DFT results

## BaPbSe$_{2}$ in No. 194
DFT (PBEsol) results
lowest zone-center optical phonon frequency (negative if imaginary): 31.16 cm-1

## CaRh$_{4}$P$_{3}$ in No. 123
HSE06 hybrid DFT results
computed energy gap: 0.00 eV

## TiTaWCu in F-43m
DFT (PBEsol) results
Debye temperature from elastic wave velocities: 303.9 K

## RhPt$_{5}$ in No. 10
LDA (VWN) results
computed energy gap: 0.00 eV